First-principles data

Within r2SCAN on r2SCAN+rVV10 geometries, Se-site-doped 2H-WSe2 (P63/mmc) with an atomic ratio O/(Se + O) of 2.08% (6.7×10²⁰ cm⁻³) (bulk layered material, ordered neutral dopants, lattice constants fixed at pristine r2SCAN+rVV10 values, SOC neglected) (remark: not checked against measurements) is found to have a cell volume times rms matrix element of the dopant potential between conduction states separated by 0.64 Å⁻¹ and lying 0.01 eV from the band edge of 25 eV Å³.